First-principles data

GAM run on Tl₂SeBr₆ (101) (space group I4/m, tetragonal), film 11.8 angstroms in thickness finished: theoretical electronic band gap = 2.00 eV
M06-SX run on CdHgZn3S5 (space group Pm) finished: theoretical electronic band gap = 2.24 eV
HSE12s run on vanadium tungsten silicide VW₄Si₃ (space group I4/mcm, tetragonal), (100) facet, film 9.6 angstroms in thickness finished: theoretical electronic band gap = 0.00 eV
HSE06 hybrid DFT run on tantalum niobium tungsten carbide Ta₂NbWC₄ (space group R3m, rhombohedral) finished: theoretical electronic band gap = 0.00 eV
optPBE-vdW run on intermetallic CrMn₂Co (space group P4/mmm, tetragonal) (remark: doubtful) finished: theoretical electronic band gap = 0.00 eV
r2SCAN meta-GGA run on ZrTiGeSi₃ (100) (space group C2, monoclinic), film 4.3 angstroms in thickness finished: theoretical electronic band gap = 0.00 eV
rVV10 run on manganese palladium oxide MnPdO₄ (space group C2/m, monoclinic), isolated sheet, layer number N = 1 (remark: not the ground state) finished: theoretical electronic band gap = 0.87 eV
DFT (PBEsol) run on In₄AsP₃S₄ (space group Cm, monoclinic) finished: theoretical electronic band gap = 0.00 eV